First-principles data

At the LDA level, a sheet of InCl shows an electron affinity of 2.86 eV. At the PBE+rVV10L level, a 2D sheet of ordered MoS0.5Se1.5 (+2.25% biaxial strain in its plane) (remark: doubtful) shows an electron affinity of 4.03 eV. At the HSE level, a 2D sheet of Zr4N4Cl3Br (remark: doubtful) shows an electron affinity of 4.21 eV. According to LDA, a 2D sheet of ZrS2 (zirconium disulfide) has an electron affinity of 5.54 eV.